DFT results

- hexagonal MoSi2, [1-100]–[0001] shear strain: +5.4%: r2SCAN+D3(BJ) (remark: doubtful: the gap is so narrow that the bands may be crossed or inverted) calculated band gap 0.1 eV
- SnSi7 (Cm), +1.6% biaxial strain in the (001) plane: evGW0@r2SCAN calculated band gap 0.8 eV
- SnCs2ClBr5 (#107), at the lattice parameters of Cs2GeClBr5: hybrid DFT (HSE06) calculated band gap 2.7 eV
- AlAgSeTe (#9): hybrid DFT (HSE06) calculated band gap 2.1 eV
- KCdSbI5Br (P1): HISS calculated band gap 3.3 eV
- alpha-PbO (#129), -0.8% [100] uniaxial strain: hybrid DFT (HSE06) calculated band gap 1.9 eV; vs experiment: unstrained PbO (litharge (α, tetragonal), P4/nmm): band gap 1.9 eV
- ordered Si0.5Sn0.5 (#186): MVS calculated band gap 1.0 eV
- ZnAu2GeS4 (#121): r2SCAN50 calculated band gap 3.4 eV
- In2O (#186): DFT-PBEsol calculated band gap 0.0 eV
- CoSi (#12): PBEsol+DMFT calculated band gap 0.0 eV
- AlInPAs (#160): hybrid DFT (HSE06) calculated band gap 2.0 eV
- NiRuSc2 (#123), at p = 5 GPa: hybrid DFT (HSE06) calculated band gap 0.0 eV
- IrLiSe2 (#166), biaxially strained by +3% in the (11-20) plane: hybrid DFT (HSE06) calculated band gap 1.7 eV
- BiTl2Ag3O6 (#12): hybrid DFT (HSE06) calculated band gap 2.1 eV
- MgNaKTe2 (#119): evGW0@r2SCAN calculated band gap 3.2 eV
- CuRu2Ta (#225), at the lattice parameters of TaRu2Al: hybrid DFT (HSE06) calculated band gap 0.0 eV
- Ag2O3 (#43): hybrid DFT (HSE06) calculated band gap 1.9 eV
- PtLaAs (#109), biaxially strained by +3% in the (110) plane, cell otherwise fixed: DFT (r2SCAN) calculated band gap 0.0 eV
- CaLuTeSe (R3m): hybrid DFT (HSE06) calculated band gap 0.0 eV
- SiTe2 (#72), biaxially strained by +0.75% in the (001) plane: DFT (LDA) calculated band gap 0.0 eV
- GaAuZr2 (#123): HISS calculated band gap 0.0 eV
- Mo2Ta8TiHf (#2): WC calculated band gap 0.0 eV
- In4AgAu (#123): WC calculated band gap 0.0 eV
- SnAgSc (#216): hybrid DFT (HSE06) calculated band gap 0.0 eV